## Ti10ZnSb5 (space group No. 5), neutral V_Sb center (next to 10 Ti), calculated in a cell of 32 atoms
DFT-PBEsol results
remark: doubtful: the average over energy may be far from the value at the Fermi level itself, and can even change the other way
N(E) within ~0.4 eV of E_F: 1.024 states/eV per atom